First-principles data

Crystal; System; Theory; Remark; Mean out-of-plane polar cation-anion offset in the bulk [Å]
shorted metal-ferroelectric-metal structure of Pca2_1 Hf0.5Zr0.5O2(001) with Mo(110) as top and bottom electrodes; 8-cation-plane ordered-alloy film, bcc Mo electrodes strained to the film's in-plane lattice, abrupt monodomain model, P referenced to cubic fluorite, top electrode's interfacial plane replaced by Pt, polarization directed away from the top interface; r2SCAN+rVV10; not checked against measurements; 0.29